Q: What does transition-state theory on PBEsol with r²SCAN+rVV10's prefactor give for a single adatom of Bi on a one-layer-thick MoTe2 sheet (remark: the same calculation in r2SCAN+rVV10 missed its lab check on barriers; a closer site of lower spin may have been missed; only a scale, as the barrier is under 3 kT)?
A: The jump rate per path along the easiest diffusion direction at 250 °C is 6.6e+10 s⁻¹ and the jump rate per path along the easiest diffusion direction at 400 °C is 1.1e+11 s⁻¹.

Task: estimate the transition-state theory on PBEsol result for a single Cu atom adsorbed on V(110) (remark: the same calculation in r2SCAN+rVV10 missed its lab check on barriers).
Answer: jump rate per path along the easiest diffusion direction at 25 °C 4.1e+08 s⁻¹, jump rate per path along the easiest diffusion direction at 100 °C 2.1e+09 s⁻¹, jump rate per path along the easiest diffusion direction at 250 °C 1.4e+10 s⁻¹ and jump rate per path along the easiest diffusion direction at 400 °C 4e+10 s⁻¹